{"compound": "Cu", "space_group": "Fm-3m", "system": "ordered alloy with Mn on 1 of 16 Cu sites, neutral Cu15Mn cell of symmetry Im-3m", "method": "DFT (PBEsol)", "average lattice parameter a referred to the host unit cell [Å]": 3.578}